DFT results

Within PET-OMat-S (machine-learned potential), CuGaTi in P-62m is found to have an enthalpy of formation of -0.3 eV per atom. Within MS-PBEl, Mn4P2U in P4_2/mnm is found to have a D(E) averaged from about 0.4 eV below to about 0.4 eV above EF of 1.382 states/eV per atom. KO2RbSSn2 in C2/m was studied in r2SCAN, where its electron effective mass equals 0.15 m₀. Sb on the Sn site (site 4 of 5) in Ge3O8Sn5 in Pmm2 (1 out of 10) was studied in PBEsol (remark: doubtful: it includes the strain energy of another functional's geometry), where its substitution energy equals 1.3 eV. Within PBEsol, the neutral C vacancy (site 1 of 2) in C2CrMo in P-3m1 (pure-element reservoirs, 32-atom supercell) is found to have a defect formation enthalpy ΔHf of 0.9 eV. Within RS-DDH, P substituting for O in Ba2ScSbO6 in Fm-3m (1 in 24) is found to have a M_tot per cell of 1 Bohr magnetons and a largest local spin magnetic moment μ_spin of 0.442 Bohr magnetons. the (0 1 0) HgS2Zn surface in Pmc2_1 (6.9 Å slab) was studied in HSEsol, where its calculated min. direct gap equals 2.252 eV. Lu on the Cd site in stannite CdCu2GeTe4 (1 out of 4) was studied in PET-OMat-S (machine-learned potential), where its substitution energy equals -1.1 eV. The neutral Cd vacancy in CdCsLiO2 in C2/m (30-site supercell) was studied in r2SCAN, where its M_tot per cell equals 2 Bohr magnetons and its largest local spin magnetic moment μ_spin equals 0.421 Bohr magnetons. Within HSE06, the (1 0 0) GeMn2SiY surface in I4mm (3.9 Å slab) is found to have a spin polarization P close to the Fermi level of -16.94 % and a largest local spin magnetic moment μ_spin of 3.971 Bohr magnetons. the (10-10) EuMg2 surface in P6_3/mmc (5.4 Å slab) was studied in r2SCAN, where its E_vac − EF equals 2.9 eV. W on the Cr site in As2CaCrNi in I-4m2 (1 out of 5) was studied in r2SCAN (remark: doubtful), where its substitution energy equals 0.8 eV. Fe on the Ru site in O12Ru2Y5 in C2/m (1 out of 4) was studied in r2SCAN (remark: doubtful: two programs disagree under PBEsol), where its M_tot per cell equals 12 Bohr magnetons and its largest local spin magnetic moment μ_spin equals 3.265 Bohr magnetons. The neutral Ge vacancy in Ge4Rh5Sr2 in Fmmm (33-site supercell) was studied in PBEsol, where its D(E) averaged from about 0.4 eV below to about 0.4 eV above EF equals 0.401 states/eV per atom. the (11-20) AlGaNP surface in P3m1 (5.2 Å slab) was studied in PBEsol, where its mean nearest-neighbour distance equals 1.974 angstrom, its slab thickness between the outermost nuclei equals 4.315 angstrom and its shortest interatomic distance d_min equals 1.803 angstrom. The neutral Pt vacancy (site 3 of 4) in BiPt9Sn2 in P4/mmm (24-site supercell) was studied in PBEsol, where its D(E) averaged from about 0.4 eV below to about 0.4 eV above EF equals 0.481 states/eV per atom.